DFT results

When ScGe (scandium monogermanide) (Cmcm) is calculated with r2SCAN meta-GGA, the electron–phonon coupling constant times mean square phonon energy is 142 meV² and the Allen-Dynes logarithmic average frequency ω$_{ln}$ (r2SCAN, any SOC correction included) is 19.9 meV.
When NbTe$_{3}$ (Cmcm) is calculated with Eliashberg theory (on r2SCAN's linear response, with PBEsol's spin-orbit correction), the electron–phonon coupling constant times mean square phonon energy is 99 meV² and the Allen-Dynes logarithmic average frequency ω$_{ln}$ (r2SCAN, any SOC correction included) is 11.3 meV.